First-principles data

isolated Se⁰–Rh⁰ atom pair, for the lowest-energy unrestricted determinant found
functional: scalar-relativistic Hartree-Fock
remark: unlike r2SCAN's
net number of unpaired spins (1 Å apart): 1
net number of unpaired spins (1.5 Å apart): 3
net number of unpaired spins (1.6 Å apart): 3

an isolated pair of neutral Sc and Ga atoms, lowest electronic state found, spin-unrestricted
functional: scalar-relativistic Hartree-Fock
remark: unlike r2SCAN's
net number of unpaired spins (0.3 Å apart): 4
net number of unpaired spins (0.45 Å apart): 0.00
net number of unpaired spins (1.1 Å apart): 4
net number of unpaired spins (1.2 Å apart): 4
net number of unpaired spins (1.5 Å apart): 2
net number of unpaired spins (1.6 Å apart): 2

isolated K⁰–Sb⁰ atom pair, for the lowest-energy unrestricted determinant found
functional: scalar-relativistic PBE0
remark: unlike r2SCAN's
net number of unpaired spins (0.25 Å apart): 2

an isolated pair of neutral Ni and Pb atoms, lowest electronic state found, spin-unrestricted
functional: scalar-relativistic LDA
remark: unlike r2SCAN's
net number of unpaired spins (1.5 Å apart): 0.00

isolated As⁰–Tl⁰ atom pair, for the lowest-energy unrestricted determinant found
functional: scalar-relativistic PBE0
remark: unlike r2SCAN's
net number of unpaired spins (0.4 Å apart): 2

isolated C⁰–Ni⁰ atom pair, for the lowest-energy unrestricted determinant found
functional: scalar-relativistic r2SCAN
net number of unpaired spins (0.35 Å apart): 2
net number of unpaired spins (0.4 Å apart): 2
net number of unpaired spins (0.45 Å apart): 2
net number of unpaired spins (0.6 Å apart): 2
net number of unpaired spins (0.7 Å apart): 2
net number of unpaired spins (0.8 Å apart): 2

isolated B⁰–I⁰ atom pair, for the lowest-energy unrestricted determinant found
functional: scalar-relativistic r2SCAN
net number of unpaired spins (0.5 Å apart): 2
net number of unpaired spins (0.6 Å apart): 2
net number of unpaired spins (0.7 Å apart): 2
net number of unpaired spins (0.8 Å apart): 2
net number of unpaired spins (0.9 Å apart): 2
net number of unpaired spins (1 Å apart): 2

an isolated pair of neutral K and Y atoms, lowest electronic state found, spin-unrestricted
functional: scalar-relativistic ωB97M-V
remark: unlike r2SCAN's
net number of unpaired spins (1.2 Å apart): 2
net number of unpaired spins (1.3 Å apart): 2

an isolated pair of neutral Na and Pd atoms, lowest electronic state found, spin-unrestricted
functional: scalar-relativistic CCSD(T)
remark: unlike r2SCAN's
net number of unpaired spins (0.6 Å apart): 3

isolated Cl⁰–W⁰ atom pair, for the lowest-energy unrestricted determinant found
functional: scalar-relativistic r2SCAN
net number of unpaired spins (0.3 Å apart): 3
net number of unpaired spins (0.35 Å apart): 3
net number of unpaired spins (0.4 Å apart): 1
net number of unpaired spins (0.45 Å apart): 1
net number of unpaired spins (0.5 Å apart): 1
net number of unpaired spins (0.6 Å apart): 3

isolated Sn⁰–Hf⁰ atom pair, for the lowest-energy unrestricted determinant found
functional: scalar-relativistic PBE0
remark: unlike r2SCAN's
net number of unpaired spins (1.5 Å apart): 0.00

isolated Pd⁰–Xe⁰ atom pair, for the lowest-energy unrestricted determinant found
functional: scalar-relativistic CCSD(T)
remark: unlike r2SCAN's
net number of unpaired spins (0.7 Å apart): 2

isolated Be⁰–Te⁰ atom pair, for the lowest-energy unrestricted determinant found
functional: scalar-relativistic Hartree-Fock
remark: unlike r2SCAN's
net number of unpaired spins (2 Å apart): 2

isolated Ti⁰–Re⁰ atom pair, for the lowest-energy unrestricted determinant found
functional: scalar-relativistic r2SCAN
net number of unpaired spins (1.3 Å apart): 1
net number of unpaired spins (1.4 Å apart): 1
net number of unpaired spins (1.5 Å apart): 1
net number of unpaired spins (1.6 Å apart): 1
net number of unpaired spins (1.8 Å apart): 1

an isolated pair of neutral Ag and Re atoms, lowest electronic state found, spin-unrestricted
functional: scalar-relativistic r2SCAN
net number of unpaired spins (1.5 Å apart): 4
net number of unpaired spins (1.6 Å apart): 4
net number of unpaired spins (1.8 Å apart): 6
net number of unpaired spins (2 Å apart): 6
net number of unpaired spins (2.2 Å apart): 6
net number of unpaired spins (2.4 Å apart): 6

isolated P⁰–Sr⁰ atom pair, for the lowest-energy unrestricted determinant found
functional: scalar-relativistic r2SCAN
net number of unpaired spins (1.8 Å apart): 1
net number of unpaired spins (2 Å apart): 1
net number of unpaired spins (2.2 Å apart): 1
net number of unpaired spins (2.4 Å apart): 1